Computed values

At the rev-vdW-DF2 level, W2Nb2SeTe7 (Pm) shows a density ρ of 8.314 g/cm³, a mean distance to the closest neighbouring atom of 2.728 angstrom, a cell parameter a of 6.491 angstrom, a unit-cell edge length b of 3.515 angstrom, a c lattice constant of 13.38 angstrom and a β (conventional cell) of 93.20 degrees.

At the PET-OMat-S (machine-learned potential) level, nickel(II) sulfide (NiS) (Fm-3m) (+4.5% uniaxial strain along [111], other dimensions held) shows a strain energy per atom of 11.36 meV atom⁻¹ and an axial stress under uniaxial loading (tensile positive) of 6.234 GPa.

According to PBEsol, Fe3CoPd3 (I4mm) has a calculated VBM–CBM gap of 0.00 eV.

At the LDA level, TaWS4 (P-6m2) shows a D(E) averaged from about 0.2 eV below to about 0.2 eV above EF of 0.396 states/eV per atom.

At the PBE+U level, Ag2Mn3NbO8 (C2/m) shows an E_form of -1.82 eV atom⁻¹.

At the PBEsol level, ordered Sc0.5In0.25Al0.25N (R-3m) (remark: without LO-TO splitting) shows a highest-frequency Γ mode without LO–TO splitting of 673 1/cm.

At the MS2 level, GaAl2P2As (P3m1) shows an atomic volume of 21.4 A^3/atom.

At the EAM (force field) level, TiW (Cmmm) (-1% biaxial strain in the (001) plane) shows a strain energy per atom of 4.076 meV atom⁻¹ and a half-trace of the in-plane stress tensor (compression negative) of -3.957 GPa.